When gaseous RhCp(C2H4) (name: (cyclopentadienyl)(ethylene)rhodium) is calculated with binary-encounter-Bethe (BEB) theory on G0W0 levels//ωB97X-D3(BJ) (remark: not checked against measurements), the total electron-impact ionization cross section at 50 eV is 25.0 Å², the total electron-impact ionization cross section at 70 eV is 26.1 Å², the total electron-impact ionization cross section at 100 eV is 25.2 Å², the total electron-impact ionization cross section at 200 eV is 19.9 Å², the total electron-impact ionization cross section at 500 eV is 11.7 Å² and the total electron-impact ionization cross section at 1000 eV is 7.08 Å². We ran binary-encounter-Bethe (BEB) theory on G0W0 levels//ωB97X-D3(BJ) on gaseous GeMe2(NMe2) (name: (dimethylamido)dimethylgermanium) (remark: not checked against measurements) and found that its total electron-impact ionization cross section at 50 eV is 18.6 Å², its total electron-impact ionization cross section at 70 eV is 19.3 Å², its total electron-impact ionization cross section at 100 eV is 18.5 Å², its total electron-impact ionization cross section at 200 eV is 14.3 Å², its total electron-impact ionization cross section at 500 eV is 8.20 Å² and its total electron-impact ionization cross section at 1000 eV is 4.92 Å². We ran binary-encounter-Bethe (BEB) theory on G0W0 levels//ωB97X-D3(BJ) on gaseous HfCp(NMe2) (name: (cyclopentadienyl)(dimethylamido)hafnium) (remark: not checked against measurements; spin-contaminated) and found that its total electron-impact ionization cross section at 50 eV is 26.9 Å², its total electron-impact ionization cross section at 70 eV is 27.6 Å², its total electron-impact ionization cross section at 100 eV is 26.3 Å², its total electron-impact ionization cross section at 200 eV is 20.3 Å², its total electron-impact ionization cross section at 500 eV is 11.7 Å² and its total electron-impact ionization cross section at 1000 eV is 7.05 Å². When gaseous Ru(chd) (name: (1,3-cyclohexadiene)ruthenium) is calculated with binary-encounter-Bethe (BEB) theory on G0W0 levels//ωB97X-D3(BJ) (remark: not checked against measurements), the total electron-impact ionization cross section at 50 eV is 25.2 Å², the total electron-impact ionization cross section at 70 eV is 25.9 Å², the total electron-impact ionization cross section at 100 eV is 24.8 Å², the total electron-impact ionization cross section at 200 eV is 19.4 Å², the total electron-impact ionization cross section at 500 eV is 11.2 Å² and the total electron-impact ionization cross section at 1000 eV is 6.79 Å². We ran binary-encounter-Bethe (BEB) theory on G0W0 levels//ωB97X-D3(BJ) on gaseous Ru(EtCp) (name: (ethylcyclopentadienyl)ruthenium) (remark: not checked against measurements) and found that its total electron-impact ionization cross section at 50 eV is 27.0 Å², its total electron-impact ionization cross section at 70 eV is 27.9 Å², its total electron-impact ionization cross section at 100 eV is 26.7 Å², its total electron-impact ionization cross section at 200 eV is 20.9 Å², its total electron-impact ionization cross section at 500 eV is 12.1 Å² and its total electron-impact ionization cross section at 1000 eV is 7.33 Å². When gaseous Nb(NtBu)Cl (name: (tert-butylimido)chloroniobium) is calculated with binary-encounter-Bethe (BEB) theory on G0W0 levels//ωB97X-D3(BJ) (remark: not checked against measurements), the total electron-impact ionization cross section at 50 eV is 22.9 Å², the total electron-impact ionization cross section at 70 eV is 23.7 Å², the total electron-impact ionization cross section at 100 eV is 22.8 Å², the total electron-impact ionization cross section at 200 eV is 17.7 Å², the total electron-impact ionization cross section at 500 eV is 10.3 Å² and the total electron-impact ionization cross section at 1000 eV is 6.18 Å². When gaseous W(C2Me2)(CO)4 (name: (2-butyne)tetracarbonyltungsten) is calculated with binary-encounter-Bethe (BEB) theory on G0W0 levels//ωB97X-D3(BJ) (remark: not checked against measurements), the total electron-impact ionization cross section at 50 eV is 26.6 Å², the total electron-impact ionization cross section at 70 eV is 28.5 Å², the total electron-impact ionization cross section at 100 eV is 28.2 Å², the total electron-impact ionization cross section at 200 eV is 22.9 Å², the total electron-impact ionization cross section at 500 eV is 13.8 Å² and the total electron-impact ionization cross section at 1000 eV is 8.43 Å². We ran binary-encounter-Bethe (BEB) theory on G0W0 levels//ωB97X-D3(BJ) on gaseous ReO (name: rhenium monoxide) (remark: not checked against measurements; a ground state's spin is unsure; lacks the spin-orbit correction) and found that its total electron-impact ionization cross section at 50 eV is 7.56 Å², its total electron-impact ionization cross section at 70 eV is 7.79 Å², its total electron-impact ionization cross section at 100 eV is 7.52 Å², its total electron-impact ionization cross section at 200 eV is 6.02 Å², its total electron-impact ionization cross section at 500 eV is 3.59 Å² and its total electron-impact ionization cross section at 1000 eV is 2.19 Å².